First-principles data

[GAM] Ba2ZnO2ClBr (I4mm): directionally averaged hole effective mass (harmonic mean) = 0.871 m0, G_Hill = 19.20 GPa, Young's modulus (Voigt–Reuss–Hill average) = 49.24 GPa, elastic constant C11 = 81.34 GPa, elastic constant C12 = 59.42 GPa
[r2SCAN+D3(BJ)] HfZr3O8 (P2/m): directionally averaged hole effective mass (harmonic mean) = 1.960 m0
[DFT-PBEsol] Ag₄Li₄S₃Se (No. 8): directionally averaged hole effective mass (harmonic mean) = 0.297 m0, G_Hill = 19.51 GPa, Young's modulus (Voigt–Reuss–Hill average) = 51.90 GPa, maximum zone-centre phonon frequency ω_max of the modelled cell = 415.0 cm⁻¹, E_mix (ref. LiAgS and LiAgSe, both Pmn21) = 1.650 meV per atom, Poisson's ratio νH in the Hill approximation = 0.330
[mBJ] CdLi₂Se₂SnTe₂ (No. 42) (remark: doubtful): directionally averaged hole effective mass (harmonic mean) = 0.555 m0
[DFT-PBEsol] Bi₂NbO₈Ta (No. 5): directionally averaged hole effective mass (harmonic mean) = 0.682 m0, G_Hill = 60.02 GPa, Young's modulus (Voigt–Reuss–Hill average) = 158.7 GPa, maximum zone-centre phonon frequency ω_max of the modelled cell = 745.7 cm⁻¹, E_mix (ref. BiNbO₄ and BiTaO₄, both C2/c) = 0.512 meV per atom, Poisson's ratio νH in the Hill approximation = 0.322
[DFT (LDA)] BaCdOSe (No. 186): directionally averaged hole effective mass (harmonic mean) = 0.398 m0, G_Hill = 22.65 GPa, Young's modulus (Voigt–Reuss–Hill average) = 60.02 GPa, elastic constant C11 = 99.40 GPa, elastic constant C12 = 56.09 GPa
[TASK] Ca₃Se₂Te (No. 164): directionally averaged hole effective mass (harmonic mean) = 0.506 m0
[PBEsol+D3(BJ)] ordered AlAs₀.₆₂₅Sb₀.₃₇₅ (No. 160): directionally averaged hole effective mass (harmonic mean) = 0.266 m0
[DFT-r2SCAN] In₃N₆Sc₂Y (No. 12) (remark: doubtful): directionally averaged hole effective mass (harmonic mean) = 0.438 m0
[DFT-PBEsol] S₅SeTiZr₂ (No. 8): directionally averaged hole effective mass (harmonic mean) = 0.390 m0
[rSCAN] TiAuAl (F-43m): directionally averaged hole effective mass (harmonic mean) = 1.669 m0
[DFT-r2SCAN] KLaSSe (No. 160): directionally averaged hole effective mass (harmonic mean) = 0.800 m0
[MN15-L] In2GaAlTe4 (C2): directionally averaged hole effective mass (harmonic mean) = 0.619 m0
[DFT-r2SCAN] CuMgNaSe₂ (No. 13) (remark: doubtful): directionally averaged hole effective mass (harmonic mean) = 0.957 m0
[PBEsol+D3] AuI₄In (No. 82): directionally averaged hole effective mass (harmonic mean) = 0.570 m0
[MGGAC] AlBaLiSb₂ (No. 119): directionally averaged hole effective mass (harmonic mean) = 0.437 m0
[DFT-HSE06] Ge₄PbSeTe₄ (No. 139) (remark: doubtful): directionally averaged hole effective mass (harmonic mean) = 0.057 m0
[PBEsol+U] CdGaNaO₄Zn (No. 82): directionally averaged hole effective mass (harmonic mean) = 0.607 m0, G_Hill = 27.82 GPa, Young's modulus (Voigt–Reuss–Hill average) = 76.16 GPa, maximum zone-centre phonon frequency ω_max of the modelled cell = 632.3 cm⁻¹, E_mix (ref. NaCd₂GaO₄ and NaZn₂GaO₄, both I4̄2m) = -6.25 meV per atom, Poisson's ratio νH in the Hill approximation = 0.368
[vdW-DF3-opt2] Al₆GaP₇ (No. 160): directionally averaged hole effective mass (harmonic mean) = 0.368 m0
[r2SCAN-L] CdMg₂O₆Te (No. 146) (remark: doubtful): directionally averaged hole effective mass (harmonic mean) = 2.052 m0
[DFT-r2SCAN] BiCsF₆K₂ (No. 146) (remark: doubtful): directionally averaged hole effective mass (harmonic mean) = 8.082 m0
[WC] Cs2RbTlF4 (P2/m) (remark: doubtful): directionally averaged hole effective mass (harmonic mean) = 1.609 m0
[DFT-PBEsol] CaN₄SrTi₂ (No. 99): directionally averaged hole effective mass (harmonic mean) = 0.345 m0, G_Hill = 36.86 GPa, Young's modulus (Voigt–Reuss–Hill average) = 101.5 GPa, elastic constant C11 = 182.1 GPa, elastic constant C12 = 175.9 GPa
[HISS] Ag₂SSnTe₂ (No. 36): directionally averaged hole effective mass (harmonic mean) = 0.929 m0
[TASK] Al₃As₈GaIn₄ (No. 115): directionally averaged hole effective mass (harmonic mean) = 0.200 m0
[DFT-PBEsol] Mn₂O₈Sr₃ (No. 166): directionally averaged hole effective mass (harmonic mean) = 2.090 m0, G_Hill = 38.11 GPa, Young's modulus (Voigt–Reuss–Hill average) = 100.2 GPa, elastic constant C11 = 126.6 GPa, elastic constant C12 = 58.05 GPa, elastic constant C13 = 66.28 GPa
[r2SCAN+rVV10] CdI₂O₂Pb₂ (No. 12): directionally averaged hole effective mass (harmonic mean) = 1.074 m0, maximum zone-centre phonon frequency ω_max of the modelled cell = 427.2 cm⁻¹
[SOGGA] BrClO₂Y₂ (No. 99): directionally averaged hole effective mass (harmonic mean) = 0.802 m0, G_Hill = 29.07 GPa, Young's modulus (Voigt–Reuss–Hill average) = 71.36 GPa, elastic constant C11 = 164.9 GPa, elastic constant C12 = 47.81 GPa
[DFT-PBEsol] AgAlS₄Sn (No. 82) (remark: doubtful): directionally averaged hole effective mass (harmonic mean) = 0.473 m0
[DFT-PBEsol] Cl₄PbSn (No. 2): directionally averaged hole effective mass (harmonic mean) = 1.715 m0, G_Hill = 8.61 GPa, Young's modulus (Voigt–Reuss–Hill average) = 22.84 GPa, maximum zone-centre phonon frequency ω_max of the modelled cell = 205.7 cm⁻¹, E_mix (ref. PbCl₂ and SnCl₂, both P21/m) = 1.606 meV per atom, Poisson's ratio νH in the Hill approximation = 0.326
[DFT-PBEsol] Pb₆STe₅ (No. 12) (remark: doubtful): directionally averaged hole effective mass (harmonic mean) = 0.111 m0
[r2SCAN+D3(BJ)] KLaO₆Si₂ (No. 225) (remark: doubtful): directionally averaged hole effective mass (harmonic mean) = 0.994 m0